tetragonal (P42/nmc) HfO2 with La on 3.12% of the cation sites and Nb on 3.12% of the cation sites, stress-free, one quasi-random Hf30LaNbO64 cell; r2SCAN+rVV10 (remark: the tetragonal cell is distorted, and is tetragonal only on average); effective coordination of La atoms: 7.7; mean bond distance of La to its bonded neighbours: 2.399 angstrom; effective coordination of Hf atoms: 6.6; mean bond distance of Hf to its bonded neighbours: 2.132 angstrom; effective coordination of Nb atoms: 4.4; mean bond distance of Nb to its bonded neighbours: 1.920 angstrom